Computed values

[r²SCAN+rVV10] hydroxylated (101) surface of α-cristobalite SiO2, 4.9 OH nm⁻², all single silanols, reaction O-Hf(OMe)3* + H2S → O-Hf(OMe)2(SH)* + MeOH (co-reactant's ligand exchange; following O-H* + Hf(OMe)4 → O-Hf(OMe)3* + MeOH; the grafted Hf is bonded to one O and one OH of the surface), 1.63 nm² cell (remark: not checked against measurements): binding energy before reaction (negative if bound) = -0.48 eV, reaction energy with both reactants and products at infinite separation = 0.30 eV, E(adsorbed products) − E(separated reactants), before desorption = -0.59 eV, ΔE_des of the gaseous product = 0.89 eV
[B3LYP-D4/C-PCM] second transition state for H3PO4-assisted hydrolysis of the Si–O bond in the SiO2 cluster model Si(OH)2F-OSiH3 in aqueous solution, 3 further explicit waters, etchant at 1 mol/L, associative path; at this point: H transfer: r(Si–O_leaving) = 1.761 angstrom, modulus of the imaginary frequency ωi = 568 1/cm
[RPBE ΔSCF on r²SCAN+rVV10 geometries] pristine Rh(111), O atom (bonded to C; O-C 1.19 Å) of intact adsorbed dicobalt hexacarbonyl tert-butylacetylene, coverage 1.01 per nm² (remark: not checked against measurements; at best metastable, as a reacted form is lower): core-level O 1s binding-energy shift (relative to O bonded to C in gaseous CCTBA, after adding the adsorbate-free surface's work function) = -3.09 eV
[ωB97M-V/C-PCM//B3LYP-D4] aqueous oxidation of the Si-Si bond of Si(OH)3-SiH3 (a cluster model of silicon) by peracetic acid with HF, 3 further explicit waters, etchant at 1 mol/L, its parts already together, multistep oxidation (remark: this method missed its lab check): ΔG(separated reactants → reactant complex) at 25 °C = 15.2 kJ/mol, ΔG_TS1 vs. isolated reactants (Si–O bond making plus 2 H transfers, T = 25 °C) = 67.6 kJ/mol, ΔGIM relative to the sum of the isolated reactants (adduct intermediate, T = 25 °C) = 72.2 kJ/mol, Gibbs free energy of TS2 (Si–O formation, Si–Si and O–O cleavage, H transfer) relative to the separated reactants at 25 °C = 86.5 kJ/mol, ΔG(separated reactants → product complex) at 25 °C = -542.8 kJ/mol
[RPBE] single Cu adatom on fcc Co(100): shortest distance to an Co atom at the most stable adsorption site = 2.49 angstrom, vertical adatom height in the most favourable adsorption site, referenced to the clean surface's outermost atom = 1.74 angstrom, Bader charge at the most stable site = -0.08 e, magnitude of the adatom's Hirshfeld magnetic moment (spin only) at the lowest-energy site = 0.06 μ_B
[HSE06] vacant O site in amorphous Ga–Zn oxide (Ga:Zn = 5:1), mean over samples (remark: a learned potential made the glass; not checked against measurements; the RPA puts such levels lower in energy): trap depth below EC of the (+2/0) level, with the energetically preferred site taken for each charge = 0.36 eV
[harmonic transition-state theory on RPBE//rev-vdW-DF2] CHC* + O* → C2* + OH* on Pt(111): log₁₀(k1/s⁻¹), forward step, per site with θ = 1 for each adsorbed reactant, T = 200 °C = -1.1, log₁₀(k1/s⁻¹), forward step, per site with θ = 1 for each adsorbed reactant, T = 300 °C = 1.4, log₁₀(k1/s⁻¹), forward step, per site with θ = 1 for each adsorbed reactant, T = 400 °C = 3.2, log10 of the reverse rate constant in s⁻¹ at 300 °C, per site at unit coverages = 8.3
[PBEsol ΔSCF on r²SCAN+rVV10 geometries] bare α-Al2O3(0001), C atom (bonded to 2 F and 2 C; one of 4 alike) of intact adsorbed octafluorocyclobutane, coverage 0.73 per nm² (remark: its lab check passed, but had no case like this; less sure, as electrons probably drifted into a level that the hole pulls down): EB(C 1s) (adsorbate-free surface E_vac = 0, calibrated to one experimental line) = 296.83 eV
[LAK on r²SCAN geometries] amorphous In-Ga oxide (In:Ga = 3:1), O atom (bonded to 2 In and 1 Ga at 1.84 to 2.16 Å), defect-free, quenched sample 3 (remark: such values missed their lab check; a learned potential made the glass): ¹⁷O NMR quadrupolar coupling parameter C_Q = 4.89 MHz
[RPBE on rescaled r²SCAN geometries] copper (Fm-3m, No. 225), (111) cleavage with F occupying interstitial sites on the fracture plane, 4.52 F per nm² or 1 per 4 primitive cells of the plane, neutral cell, cut between atomic planes 2.06 Å apart (remark: not checked against measurements): rigid ΔW_sep per F atom (doped minus pure crystal) = -2.45 eV, σ_max of the rigid traction–separation curve (estimated at the r²SCAN peak position) = 5.03 GPa, relative change in cohesive strength vs. the pure crystal (estimated at the r2SCAN peak-stress separation) = -71.0 %
[r²SCAN] amorphous InGaZnO4 cooled from the melt at 270 K/ps, O atom (bonded to 1 In, 1 Ga and 1 Zn; 2.60 Å from the defect) at interstitial H (charge -1; as a hydroxyl; nearest metals Ga at 2.5 Å, Zn at 2.6 Å, Ga at 2.6 Å, In at 2.8 Å and Ga at 3.0 Å) (remark: such values missed their lab check; a learned potential made the glass; metals trap two of the electrons, and in HSE06 such forms are almost never as stable as charge +1; includes a lasting rearrangement of the glass): ¹⁷O NMR quadrupolar coupling parameter C_Q = 5.03 MHz, asymmetry ηQ of the quadrupole coupling tensor = 0.73
[r²SCAN-D4//ωB97X-D3(BJ)] Cl-loss channel forming SiBrI2⁻ in DEA to gaseous SiClBrI2 (remark: not checked against measurements): thermochemical threshold Eth(0 K) = 1.20 eV